formula & space group & method & states at the Fermi level [per eV per atom] \\
\hline
ZnAgYLa & No. 99 & r2SCAN & 0.68 \\
Ni$_{2}$Mg$_{3}$Si$_{4}$ & No. 12 & r2SCAN & 0.40 \\
La$_{4}$SiSeS$_{2}$ & No. 10 & r2SCAN+rVV10 & 0.38 \\
SnHf$_{3}$C$_{2}$ MAX phase & - & r2SCAN & 0.26 \\
ThCd2Sn & P4/mmm & r2SCAN & 0.51 \\
Rh$_{4}$NiGe$_{2}$ & No. 166 & r2SCAN & 0.47 \\
Pt$_{6}$Rh$_{2}$Ni & No. 12 & r2SCAN & 1.08 \\
NdRuGe & P4/nmm & r2SCAN & 0.79 \\
BaSr4Pd & C2/m & r2SCAN & 0.67 \\
Ga$_{12}$FeSc$_{4}$ & No. 229 & r2SCAN & 0.31 \\
BiY$_{4}$Te$_{3}$ & No. 65 & r2SCAN+rVV10 & 0.52 \\
Ag3Ga2Sn & Cmcm & r2SCAN & 0.34 \\
IrCoV & No. 194 & r2SCAN & 0.42 \\
Bi$_{2}$Au$_{3}$Pd$_{2}$ & No. 2 & r2SCAN & 0.39 \\
NiVCaP$_{2}$ & No. 119 & r2SCAN & 0.31 \\
Ni6RhCu & Fmmm & r2SCAN & 1.07 \\
Sn$_{4}$In$_{2}$Ba & No. 65 & r2SCAN & 0.40 \\
Y$_{6}$NS$_{5}$ & No. 12 & r2SCAN & 0.35 \\
Cu$_{8}$PdCa$_{3}$ & No. 160 & r2SCAN & 0.40 \\
SrNiCuIn & R3m & r2SCAN & 0.50 \\
Y$_{3}$CF$_{3}$ & No. 148 & r2SCAN & 0.46 \\
TiHf$_{3}$As$_{4}$ & No. 156 & r2SCAN & 0.34 \\
Ti$_{4}$MnTe$_{8}$ & No. 12 & r2SCAN+rVV10 & 0.45 \\
Pt$_{4}$Y$_{2}$Ge$_{3}$Sb & No. 115 & r2SCAN & 0.55 \\